Calculated properties

PBEsol run on Au5Sb3 (space group Pmm2), neutral Au-on-Sb antisite (site 3 of 3), 32-atom cell finished: average outward breathing displacement of the defect's nearest neighbours = -0.088 angstrom, displacement d_max of the most displaced host atom = 0.173 angstrom
r2SCAN run on Ga5AlP5As (space group P1, triclinic), Vac(P)^0 center (site 5 of 5), 24-atom cell finished: average outward breathing displacement of the defect's nearest neighbours = -0.099 angstrom, displacement d_max of the most displaced host atom = 0.295 angstrom
r2SCAN run on AgSnF6 (space group P-1, triclinic), Vac(Sn)^0 center, 32-atom cell finished: average outward breathing displacement of the defect's nearest neighbours = 0.384 angstrom, displacement d_max of the most displaced host atom = 0.683 angstrom
r2SCAN run on CrIn2Se4 (space group Imma, orthorhombic), Cr(In)^0 center (6-fold site), 28-atom cell finished: average outward breathing displacement of the defect's nearest neighbours = -0.138 angstrom, displacement d_max of the most displaced host atom = 0.154 angstrom
r2SCAN run on Nb3WV2C6 (space group Pm, monoclinic), Va(Nb)^0 center (site 2 of 3), 24-atom cell finished: average outward breathing displacement of the defect's nearest neighbours = 0.000 angstrom, displacement d_max of the most displaced host atom = 0.218 angstrom
r2SCAN run on Zn8SeTe7 (space group Cm), neutral Te vacancy (site 4 of 5), 32-atom cell finished: average outward breathing displacement of the defect's nearest neighbours = -0.091 angstrom, displacement d_max of the most displaced host atom = 1.241 angstrom
r2SCAN run on La3CuN3 (space group P4/mmm, tetragonal), Vac(La)^0 center (6-fold site), 28-atom cell finished: average outward breathing displacement of the defect's nearest neighbours = 0.150 angstrom, displacement d_max of the most displaced host atom = 0.158 angstrom
r2SCAN run on Sc8As3Te4S (space group R-3m, rhombohedral), Vac(As)^0 center, 32-atom cell finished: average outward breathing displacement of the defect's nearest neighbours = 0.008 angstrom, displacement d_max of the most displaced host atom = 0.045 angstrom